{"formula": "Zr2WMoC4", "sg": "P2/m", "case": "neutral molybdenum vacancy (V(Mo)), calculated in a cell of 32 atoms", "xc": "rev-vdW-DF2", "density of states within about 0.4 eV of the Fermi level [states/eV per atom]": 0.325}
{"formula": "BaLaZn2Si2", "sg": "P-3m1", "xc": "HSE06", "density of states within about 0.4 eV of the Fermi level [states/eV per atom]": 0.429}
{"formula": "LaAl", "sg": "Cmcm", "case": "cadmium substitutional on aluminum (Cd(Al)) (10-fold site), 1/16 substitution", "xc": "r²SCAN", "density of states within about 0.4 eV of the Fermi level [states/eV per atom]": 0.619}
{"formula": "Ag7In3", "sg": "C2/m", "xc": "HSE06", "density of states within about 0.4 eV of the Fermi level [states/eV per atom]": 0.249}
{"formula": "Ru2Co2Cu4Al7Cd", "sg": "I4mm", "case": "long dopant–dopant distance", "xc": "OFR2", "density of states within about 0.4 eV of the Fermi level [states/eV per atom]": 0.328}
{"formula": "YCu2As2", "sg": "P-3m1", "case": "neutral yttrium vacancy (V(Y)), calculated in a cell of 30 atoms", "xc": "HSE06", "density of states within about 0.4 eV of the Fermi level [states/eV per atom]": 0.416}
{"formula": "MnB", "sg": "Cmcm", "case": "C substituting for B, 12.5% C", "xc": "HSEsol", "density of states within about 0.4 eV of the Fermi level [states/eV per atom]": 0.265, "spin polarisation near the Fermi level [%]": -20.12, "net spin moment of the cell [μB]": 22.84, "largest spin moment on one atom [μB]": 3.144}
{"formula": "MoSi2O6", "sg": "C2/c", "xc": "r²SCAN", "remark": "doubtful: the cell isn't fully relaxed", "density of states within about 0.4 eV of the Fermi level [states/eV per atom]": 0.084}
{"formula": "A15 V3Al", "case": "arsenic substitutional on aluminum (As(Al)), As doping level: 25%", "xc": "rev-vdW-DF2", "density of states within about 0.4 eV of the Fermi level [states/eV per atom]": 1.362, "net spin moment of the cell [μB]": 0.001, "largest spin moment on one atom [μB]": 0.000}
{"formula": "HfNb2Mo", "sg": "F-43m", "case": "tantalum substitutional on hafnium (Ta(Hf)), 1/8 substitution", "xc": "r²SCAN+SOC", "density of states within about 0.4 eV of the Fermi level [states/eV per atom]": 1.316}
{"formula": "Sn3Si5C6Ge2", "sg": "P1", "case": "lead substitutional on silicon (Pb(Si)) (site 5 of 5), 1/10 substitution", "xc": "r²SCAN", "remark": "doubtful: the cells may differ in a second way, such as a distortion that only some of them made, so their differences needn't come from the stated change", "density of states within about 0.4 eV of the Fermi level [states/eV per atom]": 0.103}
{"formula": "Pt2SnSb3", "sg": "Pm", "case": "lead substitutional on antimony (Pb(Sb)) (site 3 of 3), Pb doping level: 8.33%", "xc": "r²SCAN", "density of states within about 0.4 eV of the Fermi level [states/eV per atom]": 0.280}
{"formula": "CoNi2Cu5", "sg": "Pm", "case": "neutral copper vacancy (V(Cu)) (next to 10 Cu and 2 Ni), calculated in a cell of 32 atoms", "xc": "PBEsol", "density of states within about 0.4 eV of the Fermi level [states/eV per atom]": 0.863, "spin polarisation near the Fermi level [%]": -47.69, "net spin moment of the cell [μB]": 9.552, "largest spin moment on one atom [μB]": 1.650}
{"formula": "Ca2Cu3ZnGe4", "sg": "P-4m2", "case": "neutral Cu-on-Ge antisite (site 2 of 3), 30-atom cell", "xc": "HSE06", "density of states within about 0.4 eV of the Fermi level [states/eV per atom]": 0.270}
{"formula": "Co4SnSb12", "sg": "Im-3", "case": "Rh substituting for Co, 1 in 8", "xc": "HSE06", "density of states within about 0.4 eV of the Fermi level [states/eV per atom]": 0.242}
{"formula": "Pd3Au13", "sg": "Amm2", "case": "neutral Pd vacancy (next to 11 Au and 1 Pd), 32-atom cell", "xc": "PBEsol", "density of states within about 0.4 eV of the Fermi level [states/eV per atom]": 0.317}
{"formula": "Be12Au", "sg": "I4/mmm", "case": "lithium substitutional on gold (Li(Au)), 1/4 substitution", "xc": "N12", "density of states within about 0.4 eV of the Fermi level [states/eV per atom]": 0.241}
{"formula": "LaZrSi", "sg": "P4/nmm", "case": "hafnium substitutional on zirconium (Hf(Zr)), 1/8 substitution", "xc": "optPBE-vdW", "density of states within about 0.4 eV of the Fermi level [states/eV per atom]": 1.196}
{"formula": "TaNb2CN2", "sg": "P3m1", "case": "Se substituting for C (site 1 of 2), 1 in 8", "xc": "r²SCAN", "density of states within about 0.4 eV of the Fermi level [states/eV per atom]": 0.306}
{"formula": "CoCu2Al4", "sg": "R-3m", "case": "neutral antisite cobalt on the copper sublattice (Co(Cu)), calculated in a cell of 28 atoms", "xc": "PBEsol", "density of states within about 0.4 eV of the Fermi level [states/eV per atom]": 0.507, "spin polarisation near the Fermi level [%]": -12.87, "net spin moment of the cell [μB]": 2.616, "largest spin moment on one atom [μB]": 0.681}
{"formula": "bcc vanadium", "case": "cobalt on a lattice site (Co(V)), 1/32 substitution", "xc": "PBEsol", "density of states within about 0.4 eV of the Fermi level [states/eV per atom]": 1.513}
{"formula": "Pt6Al8Si", "sg": "R-3", "xc": "r²SCAN+SOC", "density of states within about 0.4 eV of the Fermi level [states/eV per atom]": 0.173}
{"formula": "NiAu3", "sg": "P4/mmm", "xc": "PBEsol", "density of states within about 0.4 eV of the Fermi level [states/eV per atom]": 0.914}
{"formula": "TiZnIn2", "sg": "P4/mmm", "xc": "r²SCAN", "density of states within about 0.4 eV of the Fermi level [states/eV per atom]": 0.355}